compound; symmetry; theory; result
NiAgZn2; P4/mmm; DFT-r2SCAN; "elastic constant (C11) 190 GPa; elastic constant (C12) 81.7 GPa; elastic constant (C13) 120 GPa; elastic constant (C33) 134 GPa; elastic constant (C44) 68.0 GPa; elastic constant (C66) 48.3 GPa"
terbium(III) telluride; Fddd; r²SCAN+rVV10; "mean Bader charge (Tb) 1.76 e; mean Bader charge (Te) -1.17 e"
TlPbBiS3; P21/m; DFT-HSE06; calculated band gap 1.00 eV
NaBiCd2Cl8; P2/m; r²SCAN+rVV10; "electrons per atom (filled shells, Bi 6s) 2.0; band centre from the valence band top (filled shells, Bi 6s) -8.89 eV; electrons per atom (filled shells, Bi 6p) 1.8; electrons per atom (filled shells, Cd 4d) 10; band centre from the valence band top (filled shells, Cd 4d) -6.76 eV; electrons per atom (filled shells, Cl 3p) 5.6"